Simulation summary

GGA-PBEsol gives orthorhombic Mo<sub>2</sub>Zr<sub>3</sub>HfSi<sub>4</sub> (space group Amm2, No. 38) (+1% biaxial strain in the (001) plane) a DOS within ~0.2 eV of E<sub>F</sub> of 0.363 states/eV per atom, an elastic strain energy of 3.524 meV per atom and an average in-plane stress (tensile positive) of 3.288 GPa.

r²SCAN gives monoclinic NiPtHf<sub>2</sub> (space group P2<sub>1</sub>/m, No. 11) a DOS within ~0.2 eV of E<sub>F</sub> of 0.527 states/eV per atom.